CdAlSbTe [No. 31], (0 1 0)-oriented surface by DD-RSH-CAM, as a correction to r2SCAN+rVV10 -> ionisation energy by DD-RSH-CAM 5.22 eV, electron affinity by DD-RSH-CAM 2.93 eV